Computed values

Q: What does DFT-r2SCAN give for CaTiPt₂In (space group I4̄m2)?
A: The softest optical mode frequency at q = 0 (negative if unstable) is 69.80 1/cm.

Q: What does DFT-r2SCAN give for zinc metagermanate (space group Amm2) (+1.6% axial strain in the [010] direction)?
A: The softest optical mode frequency at q = 0 (negative if unstable) is 72.58 1/cm, the direction-averaged optical dielectric constant is 3.123 and the long-wavelength refractive index n∞ averaged over polarisation directions is 1.767.

Task: estimate the DFT-PBEsol result for YSc2In2N5 (space group R-3m).
Answer: softest optical mode frequency at q = 0 (negative if unstable) 81.56 1/cm, direction-averaged optical dielectric constant 9.254, mean κ_lat (T = 300 K) 8.592 W/mK, phonon thermal conductivity perpendicular to the c-axis at 300 K 9.970 W/mK, phonon thermal conductivity along the c-axis at 300 K 5.835 W/mK and mean phonon thermal conductivity κph at 300 K, excluding phonon-isotope scattering 8.599 W/mK

Task: estimate the AM05 result for B2 rhodium aluminide (+2% axial strain in the [110] direction).
Answer: softest optical mode frequency at q = 0 (negative if unstable) 273.9 1/cm

Q: What does optB88-vdW give for TiNbP2 (space group P-3m1)?
A: The softest optical mode frequency at q = 0 (negative if unstable) is 199.8 1/cm.

Task: estimate the DFT-r2SCAN result for ScNbCo₄ (space group F4̄3m).
Answer: softest optical mode frequency at q = 0 (negative if unstable) 86.31 1/cm

Q: What does DFT-HSE06 give for SrMg₂P₂ (space group I4/mmm)?
A: The softest optical mode frequency at q = 0 (negative if unstable) is 48.33 1/cm.

Q: What does DFT-HSE06 give for Ni₂Al₃ (space group I4/mmm)?
A: The softest optical mode frequency at q = 0 (negative if unstable) is 143.8 1/cm.

Q: What does DFT-r2SCAN give for ordered W₀.₅Mo₀.₅Pt₂ (space group P4/mmm) (ε = +2.4% along [001], all other strain components zero)?
A: The softest optical mode frequency at q = 0 (negative if unstable) is 34.23 1/cm.

Q: What does DFT-PBEsol give for HfZr2Pt3Ga3 (space group Amm2)?
A: The softest optical mode frequency at q = 0 (negative if unstable) is 92.92 1/cm.

Task: estimate the DFT-r2SCAN result for EuIr₃B₂ (space group P6/mmm).
Answer: softest optical mode frequency at q = 0 (negative if unstable) 95.21 1/cm

Q: What does rVV10 give for WO2F2 (space group Cmcm)?
A: The softest optical mode frequency at q = 0 (negative if unstable) is 51.80 1/cm.